Calculated properties

Q: What does DFT-PBEsol give for Ta(111) surface [Im-3m] (6.6 Å thick)?
A: The work function is 3.86 eV.
When the (111) surface of Ta (Im-3m) is measured, the work function is 4 eV (bcc, single crystal, (111) face, thermionic emission).

Q: What does optB88-vdW give for AuCd(11-20) surface [R-3m] (9.0 Å thick)?
A: The work function is 4.31 eV.

Q: What does DFT-PBE give for Co6Ge6Nb(10-11) surface [P6/mmm] (7.5 Å thick)?
A: The work function is 4.77 eV.

Task: estimate the LDA+SOC result for Pd(001) surface (3.9 Å thick).
Answer: work function 5.49 eV
Experiment gives Pd (Fm-3m) a work function of 4.98 eV.

Task: estimate the DFT-PBE result for GaHg(001) surface [P2_13] (8.6 Å thick).
Answer: work function 4.21 eV

Q: What does DFT-PBE give for AgAs2CuMg2(001) surface [P-4m2] (13.3 Å thick)?
A: The work function is 3.51 eV.

Task: estimate the DFT-PBE result for TaW2(001) surface [Fmmm] (6.7 Å thick).
Answer: work function 4.96 eV

Task: estimate the DFT-PBE result for a (10-10) film of AuCdSn2 (about 12 Å thick (on the ordered crystal's own axes)).
Answer: work function 4.03 eV

Q: What does DFT (LDA) give for ordered Ta0.25Nb0.75(110) surface [Fm-3m] (4.6 Å thick)?
A: The work function is 4.98 eV.

Q: What does vdW-DF-C09 give for the (100) surface of NiCu [C2/m] (16.2 Å film)?
A: The work function is 5.17 eV.

Q: What does AM05 give for rock-salt HfN(001) surface (4.5 Å thick)?
A: The work function is 2.96 eV.
Experiment gives HfN (Fm-3m) a work function of 3.7 eV.

Q: What does DFT-PBE give for CMoNTa(11-20) surface [P3m1] (4.4 Å thick)?
A: The work function is 4.05 eV.

Q: What does DFT-PBEsol give for half-Heusler FeNbSb(110) surface (4.2 Å thick)?
A: The work function is 4.26 eV.

Q: What does BLYP give for a (111)-oriented film of IrSi2 (approximately 10 Å thick, with Al on the outermost Si sites) (remark: doubtful)?
A: The work function is 3.48 eV.

Q: What does DFT-PBEsol give for the (110) surface of PtNiSi [F-43m] (9.7 Å film)?
A: The work function is 5.13 eV.

Task: estimate the DFT-PBEsol result for β-Co(001) surface (19.3 Å thick).
Answer: work function 4.77 eV
When Co (fcc, Fm-3m) is measured, the work function is 5 eV.